At the r2SCAN+rVV10, averaged at 300 K level, ferroelectric TaLiO3 [R3c, No. 161] shows a ⟨m_h*⟩ of 2.96 m0.